First-principles data

Within DFT (PBE), ZnS (zinc sulfide) (P63/mmc) is found to have a relative total energy (R3m phase taken as zero) of 337.8 meV per atom.

Within r2SCANh, In4AsN3 (P-43m) (+0.75% uniaxial strain along [111]) (remark: doubtful: the k-mesh, or the interpolation on it, may be too coarse) is found to have a computed band-gap energy of 0.24 eV.